{"compound": "α-cristobalite SiO2(101) with 4.9 single silanols per nm²", "system": "band of the Si-O stretch of OH bonded to Si (mixed with the motion of the slab's own bonds; bend of OH bonded to Si; 2 modes per cell) at the reacting site before the step O-SiMe3* + GaMe3 → O-GaMe2* + SiMe4 (earlier: SiMe3(NMe2) binds at O-H and loses NMe2 as HNMe2), 1.6 nm² cell", "method": "rev-vdW-DF2", "remark": "not checked against measurements", "IIR per cell (E ⊥ surface) [km/mol]": 2.6}